hydrogen-terminated silicon (110) surface with one H atom on each topmost Si, reaction Si-H* + BCl3 → Si-BCl2* + HCl, simulation cell cross-section 1.25 nm² by r2SCAN+rVV10 (remark: this method missed its lab check on barriers) → activation barrier from the adsorbed state 1.92 eV, ΔE‡ relative to the separated reactants 1.65 eV
methylated amorphous SiO2 (a model of SiOCH), with 2.8 Si-CH3 and 1.4 OH per nm², carrying the product of O-H* + Ru(cymene)(chd) → O-Ru(cymene)(chd·H)*, reaction Ru(cymene)(chd·H)* + H2 → RuH(cymene)(chd·H)* + H* (with that H on an atom that held the fragment), 1.45 nm² cell by r2SCAN+rVV10 (remark: not checked against measurements; a lower path may exist; one patch of a glass that a learned potential made; the slab may have a lower form) → activation barrier from the adsorbed state 1.04 eV, ΔE‡ relative to the separated reactants 0.96 eV